{"compound": "GaHg₂AgS₄ (110) surface", "space_group": "#31", "method": "r2SCAN+rVV10", "surface energy [J/m2]": 0.3}
{"compound": "ordered ZnSe₀.₂₅S₀.₇₅ (100) surface", "space_group": "#215", "method": "r2SCAN+rVV10", "surface energy [J/m2]": 0.9}
{"compound": "MnPdO4", "space_group": "Cmmm", "system": "(310) surface", "method": "r2SCAN meta-GGA", "surface energy [J/m2]": 1.5}
{"compound": "CaNi4P2", "space_group": "P42/mnm", "system": "(100) surface, no spin", "method": "r2SCAN meta-GGA", "surface energy [J/m2]": 1.6}
{"compound": "Al₃AgP₂Te₂ (001) surface", "space_group": "#115", "method": "r2SCAN meta-GGA", "surface energy [J/m2]": 0.4}
{"compound": "Al₃Zr₂ (131) surface", "space_group": "#43", "method": "r2SCAN meta-GGA", "surface energy [J/m2]": 1.9}
{"compound": "Mg2Pd5Sn", "space_group": "Pbam", "system": "(100) surface", "method": "r2SCAN meta-GGA", "surface energy [J/m2]": 1.5}
{"compound": "AlZn₂AgTe₄ (100) surface", "space_group": "#82", "method": "r2SCAN meta-GGA", "surface energy [J/m2]": 0.6}
{"compound": "Ni₉Mn₇ (100) surface", "space_group": "#139", "method": "r2SCAN meta-GGA", "surface energy [J/m2]": 2.3}
{"compound": "FeMnNiS₄ (110) surface", "space_group": "#74", "method": "r2SCAN meta-GGA", "surface energy [J/m2]": 0.6}
{"compound": "IrNb₅ (021) surface", "space_group": "#65", "method": "r2SCAN meta-GGA", "surface energy [J/m2]": 2.7}
{"compound": "TlSr2BiO6", "space_group": "C2/m", "system": "(111) surface", "method": "r2SCAN meta-GGA", "surface energy [J/m2]": 0.9}
{"compound": "CoW₃B₃ (130) surface", "space_group": "#63", "system": "no spin", "method": "r2SCAN meta-GGA", "surface energy [J/m2]": 3.1}
{"compound": "jeppeite (potassium hexatitanate)", "system": "(201̄) facet", "method": "r2SCAN meta-GGA", "surface energy [J/m2]": 0.8}
{"compound": "D019 PtCo₃ (101̄0) surface", "method": "r2SCAN meta-GGA", "surface energy [J/m2]": 2.1}
{"compound": "Ag2ZnSiO4", "space_group": "Pc", "system": "(011) surface", "method": "r2SCAN+rVV10", "remark": "may be polar", "surface energy [J/m2]": 0.9}
{"compound": "CuScSi (213̄1) surface", "space_group": "#189", "method": "r2SCAN meta-GGA", "surface energy [J/m2]": 1.8}
{"compound": "RaRhP", "space_group": "P213", "system": "(201) surface", "method": "r2SCAN meta-GGA", "surface energy [J/m2]": 0.8}
{"compound": "Ni₆WV (100) surface", "space_group": "#25", "method": "r2SCAN meta-GGA", "surface energy [J/m2]": 2.5}
{"compound": "ordered In₀.₇₅Ga₀.₂₅Sb (110) surface", "space_group": "#215", "method": "r2SCAN+rVV10", "surface energy [J/m2]": 0.5}
{"compound": "filled skutterudite Fe₄LaSb₁₂ (111) surface", "method": "r2SCAN meta-GGA", "surface energy [J/m2]": 0.9}
{"compound": "Ga₄Ba₃O₉ (001) surface", "space_group": "#2", "method": "r2SCAN meta-GGA", "surface energy [J/m2]": 0.8}
{"compound": "Sb3Se4", "space_group": "C2/m", "system": "(001) surface", "method": "r2SCAN+rVV10", "surface energy [J/m2]": 0.1}
{"compound": "Ti4SiC2", "space_group": "Cmcm", "system": "(112) surface", "method": "r2SCAN meta-GGA", "surface energy [J/m2]": 2.3}